Simulation summary

aqueous [Cr(SO4)2(H2O)4]⁻, octahedral, quartet, ligand bound by 2 sulfuryl O; ligand, in any protonation state: sulfate; B3LYP-D4/C-PCM with 12 explicit outer waters; mean bond length from Cr to the ligand's sulfuryl O: 1.957 Å; mean bond length from Cr to water: 2.009 Å; number of hydrogen bonds donated to the outer waters: 5; number of hydrogen bonds accepted from the outer waters: 8